{"formula": "LiRh2NiC", "sg": "P4/mmm", "xc": "HSE06 hybrid DFT", "computed energy gap [eV]": 0.0}